Calculated properties

gaseous RuO2I, name: iododioxoruthenium by G0W0@ωB97X-D3(BJ)//ωB97X-D3(BJ) (remark: not checked against measurements) -> vertical ionization energy from occupied level 1 (counted from the HOMO, degenerate levels as one) 9.9 eV, vertical ionization energy from occupied level 2 (counted from the HOMO, degenerate levels as one) 10.1 eV, vertical ionization energy from occupied level 3 (counted from the HOMO, degenerate levels as one) 10.6 eV, vertical ionization energy from occupied level 4 (counted from the HOMO, degenerate levels as one) 10.6 eV, vertical ionization energy from occupied level 5 (counted from the HOMO, degenerate levels as one) 11.8 eV, vertical ionization energy from occupied level 6 (counted from the HOMO, degenerate levels as one) 12.1 eV
gaseous SiCl(OMe)2, name: chlorodimethoxosilicon by G0W0@ωB97X-D3(BJ)//ωB97X-D3(BJ) (remark: not checked against measurements) -> vertical ionization energy from occupied level 1 (counted from the HOMO, degenerate levels as one) 8.5 eV, vertical ionization energy from occupied level 2 (counted from the HOMO, degenerate levels as one) 11.3 eV, vertical ionization energy from occupied level 3 (counted from the HOMO, degenerate levels as one) 11.7 eV, vertical ionization energy from occupied level 4 (counted from the HOMO, degenerate levels as one) 11.9 eV, vertical ionization energy from occupied level 5 (counted from the HOMO, degenerate levels as one) 12.1 eV, vertical ionization energy from occupied level 6 (counted from the HOMO, degenerate levels as one) 12.5 eV
gaseous PH2(SMe), name: (methanethiolato)phosphine by G0W0@ωB97X-D3(BJ)//ωB97X-D3(BJ) -> vertical ionization energy from occupied level 1 (counted from the HOMO, degenerate levels as one) 9.4 eV, vertical ionization energy from occupied level 2 (counted from the HOMO, degenerate levels as one) 10.1 eV, vertical ionization energy from occupied level 3 (counted from the HOMO, degenerate levels as one) 11.4 eV, vertical ionization energy from occupied level 4 (counted from the HOMO, degenerate levels as one) 13.8 eV, vertical ionization energy from occupied level 5 (counted from the HOMO, degenerate levels as one) 13.9 eV, vertical ionization energy from occupied level 6 (counted from the HOMO, degenerate levels as one) 15.3 eV
gaseous TiCp(OH)3, name: (cyclopentadienyl)trihydroxotitanium by G0W0@ωB97X-D3(BJ)//ωB97X-D3(BJ) (remark: not checked against measurements) -> vertical ionization energy from occupied level 1 (counted from the HOMO, degenerate levels as one) 9.2 eV, vertical ionization energy from occupied level 2 (counted from the HOMO, degenerate levels as one) 10.5 eV, vertical ionization energy from occupied level 3 (counted from the HOMO, degenerate levels as one) 11.4 eV, vertical ionization energy from occupied level 4 (counted from the HOMO, degenerate levels as one) 11.8 eV, vertical ionization energy from occupied level 5 (counted from the HOMO, degenerate levels as one) 12.0 eV, vertical ionization energy from occupied level 6 (counted from the HOMO, degenerate levels as one) 13.5 eV